Calculated properties

* TaN (space group P-62m), interstitial Br, most stable site, Br takes a site of N and pushes that atom out, Br next to 5 Ta and 4 N, host N displaced off the lattice sites: r²SCAN shortest Br-Ta interatomic distance 2.28 Å, shortest Br-N interatomic distance 2.55 Å, distance from Br to the nearest ideal N lattice site (vacant) 0.29 Å